DFT results

Formula; Space group; Case; Theory; Remark; Isotropic hyperfine coupling constant of ¹⁷⁷Hf [MHz]; Axial part (A∥ − A_iso)/2 of the ¹⁷⁷Hf hyperfine tensor [MHz]
monoclinic HfO2; P21/c, monoclinic; C–Ba complex (CO–BaHf), charge +1, spin 1/2, on the O site with 3 Hf at a mean 2.08 Å, about C1 symmetry, nucleus: Hf with 6 O at 2.07 to 2.22 Å and 1 C at 2.37 Å, 2.37 Å from the atom with the most spin; r2SCAN on HSE06 geometries; "this charge is never the stable one; the isotropic part lacks core polarization"; -21.7; 1.71